crystal; case; theory; remark; calculated mean energy of the lowest majority-spin impurity band in the gap (above the valence band edge) [eV]; calculated bottom of the lowest majority-spin impurity band in the gap (above the valence band edge) [eV]; calculated top of the lowest majority-spin impurity band in the gap (above the valence band edge) [eV]; occupancy of the lowest majority-spin impurity band in the band gap [%]; share on Mo of the lowest majority-spin impurity band in the gap [%]; share on Mo's neighbors of the lowest majority-spin impurity band in the gap [%]
β-Ga2O3 (C2/m) with Mo on 2.5% of the Ga sites (9.5×10²⁰ cm⁻³); periodic array of neutral dopants, site beside 6 O, at the undoped r2SCAN lattice, no spin-orbit coupling; DFT (r2SCAN); not checked against measurements; 2.30; 2.28; 2.30; 100; 82; 9